According to PBEsol, AgCd2GaTe4 in I-42m has an elastic constant C13 of 38.37 GPa, an elastic constant C33 of 57.12 GPa, an elastic constant C44 of 21.65 GPa, a Poisson's ratio (Hill average) of 0.342, a longitudinal speed of sound in a polycrystal of 3.334 km/s and a transverse speed of sound in a polycrystal of 1.633 km/s.
At the PBEsol level, Hf2CO in P4/mmm shows an elastic constant C13 of 88.11 GPa, an elastic constant C33 of 586.1 GPa, an elastic constant C44 of 98.98 GPa, a Poisson's ratio (Hill average) of 0.265, a longitudinal speed of sound in a polycrystal of 5.657 km/s and a transverse speed of sound in a polycrystal of 3.200 km/s.
At the PBEsol level, NaSbS2 in R3m shows an elastic constant C13 of 22.92 GPa, an elastic constant C33 of 81.42 GPa, an elastic constant C44 of 12.57 GPa, a Poisson's ratio (Hill average) of 0.302, a longitudinal speed of sound in a polycrystal of 4.399 km/s and a transverse speed of sound in a polycrystal of 2.345 km/s.
At the LDA level, CaSnSeO6 in P312 shows an elastic constant C13 of 62.70 GPa, an elastic constant C33 of 129.0 GPa, an elastic constant C44 of 51.02 GPa, a Poisson's ratio (Hill average) of 0.289, a longitudinal speed of sound in a polycrystal of 6.247 km/s and a transverse speed of sound in a polycrystal of 3.401 km/s.
At the PBEsol level, MoP in P-6m2 shows an elastic constant C13 of 167.7 GPa, an elastic constant C33 of 517.2 GPa, an elastic constant C44 of 183.8 GPa, a Poisson's ratio (Hill average) of 0.246, a longitudinal speed of sound in a polycrystal of 7.617 km/s and a transverse speed of sound in a polycrystal of 4.422 km/s.
According to PBEsol, TiVW in I4mm has an elastic constant C13 of 136.6 GPa, an elastic constant C33 of 280.0 GPa, an elastic constant C44 of 23.08 GPa, a Poisson's ratio (Hill average) of 0.396, a longitudinal speed of sound in a polycrystal of 4.822 km/s and a transverse speed of sound in a polycrystal of 2.001 km/s.
According to PBEsol, ZnGaSbTe in R3m has an elastic constant C13 of 26.20 GPa, an elastic constant C33 of 99.42 GPa, an elastic constant C44 of 24.11 GPa, a Poisson's ratio (Hill average) of 0.268, a longitudinal speed of sound in a polycrystal of 3.936 km/s and a transverse speed of sound in a polycrystal of 2.217 km/s.
According to PBEsol, ordered Ga0.8Al0.2P in I-4 has an elastic constant C13 of 61.54 GPa, an elastic constant C33 of 133.1 GPa, an elastic constant C44 of 65.41 GPa, a Poisson's ratio (Hill average) of 0.249, a Vickers hardness (empirical estimate) of 7.753 GPa and a longitudinal speed of sound in a polycrystal of 6.371 km/s.
At the PBEsol level, MoPt2Zn in P4/mmm shows an elastic constant C13 of 182.9 GPa, an elastic constant C33 of 316.6 GPa, an elastic constant C44 of 110.9 GPa, a Poisson's ratio (Hill average) of 0.301, a longitudinal speed of sound in a polycrystal of 4.929 km/s and a transverse speed of sound in a polycrystal of 2.629 km/s.
At the LDA level, hexagonal NbB2 shows an elastic constant C13 of 202.2 GPa, an elastic constant C33 of 488.3 GPa, an elastic constant C44 of 244.2 GPa, a Poisson's ratio (Hill average) of 0.207, a longitudinal speed of sound in a polycrystal of 9.363 km/s and a transverse speed of sound in a polycrystal of 5.694 km/s.
According to PBEsol, HfZnAl2 in I4/mmm has an elastic constant C13 of 63.34 GPa, an elastic constant C33 of 190.4 GPa, an elastic constant C44 of 69.14 GPa, a Drude plasma energy (mean over directions) of 5.404 eV, a Drude plasma energy (in the basal plane) of 5.407 eV and a Drude plasma energy (along c) of 5.396 eV.
According to PBEsol, PbAl2S4 in I422 has an elastic constant C13 of 23.69 GPa, an elastic constant C33 of 127.9 GPa, an elastic constant C44 of 26.04 GPa, a Poisson's ratio (Hill average) of 0.265, a longitudinal speed of sound in a polycrystal of 4.325 km/s and a transverse speed of sound in a polycrystal of 2.445 km/s.
According to PBEsol, Fr2LiScBr2Cl4 in I4/mmm has an elastic constant C13 of 15.52 GPa, an elastic constant C33 of 38.86 GPa, an elastic constant C44 of 13.71 GPa, a Poisson's ratio (Hill average) of 0.288, a longitudinal speed of sound in a polycrystal of 2.811 km/s and a transverse speed of sound in a polycrystal of 1.535 km/s.
At the HSE06 level, Ti2ZnSn in I4/mmm shows an elastic constant C13 of 81.17 GPa, an elastic constant C33 of 188.7 GPa, an elastic constant C44 of 101.4 GPa, a Poisson's ratio (Hill average) of 0.244, a longitudinal speed of sound in a polycrystal of 5.617 km/s and a transverse speed of sound in a polycrystal of 3.268 km/s.
At the BEEF-vdW level, Ag2WTe4 in I-42m shows an elastic constant C13 of 4.18 GPa, an elastic constant C33 of 12.37 GPa, an elastic constant C44 of 6.11 GPa and a Poisson's ratio (Hill average) of 0.211.
At the rVV10 level, PbSc2S4 in R-3m shows an elastic constant C13 of 20.42 GPa, an elastic constant C33 of 56.14 GPa, an elastic constant C44 of 11.04 GPa and a Poisson's ratio (Hill average) of 0.296.
According to PBEsol, Mg2AuNi in P4/mmm has an elastic constant C13 of 95.84 GPa, an elastic constant C33 of 108.4 GPa, an elastic constant C44 of 75.17 GPa, a Drude plasma energy (mean over directions) of 6.975 eV, a Drude plasma energy (in the basal plane) of 6.920 eV and a Drude plasma energy (along c) of 7.084 eV.
At the HSE06 level, La2OCl in R-3m shows an elastic constant C13 of 46.04 GPa, an elastic constant C33 of 87.56 GPa, an elastic constant C44 of 58.90 GPa, a Poisson's ratio (Hill average) of 0.231, a longitudinal speed of sound in a polycrystal of 4.410 km/s and a transverse speed of sound in a polycrystal of 2.608 km/s.
According to PBEsol, CaLaZn in I4mm has an elastic constant C13 of 23.60 GPa, an elastic constant C33 of 48.82 GPa, an elastic constant C44 of 24.28 GPa, a Drude plasma energy (mean over directions) of 2.816 eV, a Drude plasma energy (in the basal plane) of 3.390 eV and a Drude plasma energy (along c) of 0.892 eV.
According to PBEsol+D3(BJ), CsLi2P in R-3m has an elastic constant C13 of 1.16 GPa, an elastic constant C33 of 51.43 GPa, an elastic constant C44 of 7.86 GPa and a Poisson's ratio (Hill average) of 0.205.
At the PBEsol level, GaAl2BN4 in I-42m shows an elastic constant C13 of 171.3 GPa, an elastic constant C33 of 347.1 GPa, an elastic constant C44 of 202.8 GPa, a Poisson's ratio (Hill average) of 0.237, a Vickers hardness (empirical estimate) of 22.23 GPa and a longitudinal speed of sound in a polycrystal of 10.05 km/s.
According to PBEsol, Y3Fe2Hg in P4/mmm (remark: not the ground state) has an elastic constant C13 of 56.43 GPa, an elastic constant C33 of 106.5 GPa, an elastic constant C44 of 25.95 GPa, a largest spin moment on one atom of 1.792 μB, a Poisson's ratio (Hill average) of 0.328 and a longitudinal speed of sound in a polycrystal of 3.670 km/s.
At the LDA level, ordered In0.4Al0.6P in I-4m2 shows an elastic constant C13 of 62.60 GPa, an elastic constant C33 of 116.7 GPa, an elastic constant C44 of 54.10 GPa, a Poisson's ratio (Hill average) of 0.280, a Vickers hardness (empirical estimate) of 6.338 GPa and a longitudinal speed of sound in a polycrystal of 6.231 km/s.
According to PBEsol, Li2RbPS4 in I-42m has an elastic constant C13 of 17.72 GPa, an elastic constant C33 of 40.08 GPa, an elastic constant C44 of 12.59 GPa, a Poisson's ratio (Hill average) of 0.285, a longitudinal speed of sound in a polycrystal of 4.556 km/s and a transverse speed of sound in a polycrystal of 2.498 km/s.